According to DFT-r2SCAN, the (041) surface of Hf2Ni3Ga5 (Cmc21) (no spin) has a surface energy of 1.72 J/m².

According to DFT-r2SCAN, the (010) surface of Mn5Ir (Cmmm) has a surface energy of 1.70 J/m².

At the DFT-r2SCAN level, a (100) slab of Pd₁₅Cu₄Cd (P4/mmm) shows a surface energy of 1.69 J/m².

According to DFT-r2SCAN, a (310) slab of Ni₇Pd₃ (C2/m) has a surface energy of 1.95 J/m².

According to DFT-r2SCAN, a (0001) slab of LiCdSb (P6₃mc) (remark: may be polar) has a surface energy of 0.47 J/m².

At the DFT-r2SCAN level, a (011̄8) slab of CdMnTe₂ (R3m) shows a surface energy of 0.33 J/m².

At the DFT-r2SCAN level, the (011) surface of La2Ni2Ge (Immm) (no spin) shows a surface energy of 0.99 J/m².

At the DFT-r2SCAN level, the (211) surface of Fe5Sn7 (I4mm) shows a surface energy of 0.83 J/m².